hexagonal Mg2InN (space group P6_3/mmc) by r2SCAN → ε_2 at 3 eV excluding the intraband (Drude) term 10, ε_2 at 5 eV excluding the intraband (Drude) term 4.3
trigonal Cs3HgZn2F9 (space group P-3m1) by r²SCAN shifted to the HSE06 gap → direct-transition absorption onset at α = 1 × 10⁴ cm⁻¹ 5.15 eV, calculated optical absorption onset relative to E_g 0.95 eV, direct-transition absorption onset at α = 10 × 10⁴ cm⁻¹ 5.73 eV, absorption coefficient at 589 nm from direct transitions 0.00 per μm, maximum theoretical PV efficiency for a 0.5-micrometer-thick absorber (direct absorption only) 0.0 %
monoclinic MnIrGe2 (space group C2/m) by r2SCAN → maximum ρλ over the transport axes 43.8 ×10⁻¹⁶ Ω m²
Ba2SrAg2 (space group P4/mbm) by r2SCAN → wavelength of the reflectance dip 480 nm, reflectivity at the dip wavelength 42 %